## gas-phase electron-impact dissociative ionization e + HfCl(NH$_{2}$)$_{3}$ → Hf(NH$_{2}$)$_{3}$⁺ + Cl + 2e
B2GP-PLYP-D3(BJ)//ωB97X-D3(BJ) results
remark: not checked against measurements
thermochemical threshold at 0 K: 11.32 eV

## I⁻ production by DEA to gas-phase MnI(CO) with Mn(CO) as the neutral fragment
B2GP-PLYP-D3(BJ)//ωB97X-D3(BJ) results
remark: not checked against measurements; spin-contaminated; a ligand is only loosely held, with no true bond
thermochemical threshold at 0 K: -0.42 eV

## gas-phase dissociative electron attachment e⁻ + tBuCHO → (CH3)2CCHO + CH3⁻, parent molecule: 2,2-dimethylpropanal
PBE0-D3(BJ)//ωB97X-D3(BJ) results
remark: not checked against measurements
thermochemical threshold at 0 K: 3.03 eV

## the gas-phase dissociative electron attachment e⁻ + Ta(NtBu)Br → TaBr + NtBu⁻
B2GP-PLYP-D3(BJ)//ωB97X-D3(BJ) results
remark: not checked against measurements; includes a large, rough spin-orbit shift; a ground state's spin is unsure; spin-contaminated
thermochemical threshold at 0 K: 6.13 eV

## gas-phase dissociative ionization e⁻ + Al(iPr)Cl2 → Al(iPr)Cl + Cl⁺ + 2 e⁻
r²SCAN-D4//ωB97X-D3(BJ) results
remark: not checked against measurements
thermochemical threshold at 0 K: 18.01 eV

## gas-phase dissociative ionization e⁻ + BMe3 → BMe2 + CH3⁺ + 2 e⁻
CCSD(T)//ωB97X-D3(BJ) results
remark: not checked against measurements
thermochemical threshold at 0 K: 14.21 eV

## Cl⁻ production by DEA to gas-phase ZrF$_{2}$Cl with ZrF$_{2}$ as the neutral fragment
B2GP-PLYP-D3(BJ)//ωB97X-D3(BJ) results
remark: not checked against measurements; a ground state's spin is unsure
thermochemical threshold at 0 K: 1.89 eV

## gas-phase dissociative electron attachment e⁻ + TiCp2Cl → TiCpCl + Cp⁻
PBE0-D3(BJ)//ωB97X-D3(BJ) results
remark: not checked against measurements
thermochemical threshold at 0 K: 1.84 eV

## gas-phase ion-pair formation e⁻ + TiCl3(OEt) → TiCl3⁻ + OEt⁺ (rearranged) + e⁻
ωB97M-V//ωB97X-D3(BJ) results
remark: not checked against measurements; far from the other functionals
thermochemical threshold at 0 K: 7.93 eV

## gas-phase ion-pair formation e⁻ + SiMeBr → SiBr⁺ + CH3⁻ + e⁻
B2GP-PLYP-D3(BJ)//ωB97X-D3(BJ) results
remark: not checked against measurements
thermochemical threshold at 0 K: 10.28 eV

## gas-phase dissociative electron attachment e⁻ + TiPhCl3 → TiPhCl2⁻ + Cl
B2GP-PLYP-D3(BJ)//ωB97X-D3(BJ) results
remark: not checked against measurements
thermochemical threshold at 0 K: 2.65 eV

## gas-phase ion-pair formation e⁻ + i-C3F7 → C3F6⁺ + F⁻ + e⁻, parent molecule: heptafluoroisopropyl radical
PBE0-D3(BJ)//ωB97X-D3(BJ) results
remark: not checked against measurements
thermochemical threshold at 0 K: 9.87 eV